First-principles data

Cl substituting for Ir at the metastable form of the coincidence interface of IrAl(110) with O-terminated α-quartz SiO2(0001), substituting on the most open Ir site, one solute atom per 1.27 nm², matched at 10:6 surface cells, rotated by 0°, SiO2 strained by 1.4% and -0.6% by r2SCAN (remark: not checked against measurements; an idealized interface, with no sites tried inside the SiO2; the partner has distorted; the clean interface may be only metastable; the host has moments that may be an artifact; the solute relaxes over 1 Å off that site) → segregation energy from a substitutional site in bulk IrAl (negative if bound) -5.96 eV
P substituting for Ir at the Σ5 (310)[001] symmetric tilt grain boundary in CsCl-type IrAl, substituting for Ir 1.6 Å from the boundary plane, one solute atom per 0.85 nm² by r2SCAN (remark: not checked against measurements) → segregation energy from a substitutional site in bulk IrAl (negative if bound) -1.08 eV
Cl occupying Ir sites at the coincidence-lattice interface of IrAl(110) against Ta-terminated TaN(0001) (WC structure), one solute per 1.14 nm² of interface, lattice-matched at 9:16 surface cells with a 5.9° twist, mismatch strain of -0.4% and -4.2% taken up by TaN by r2SCAN (remark: not checked against measurements; an idealized interface, with no sites tried inside the TaN) → segregation energy from a substitutional site in bulk IrAl (negative if bound) (most stable site) -1.85 eV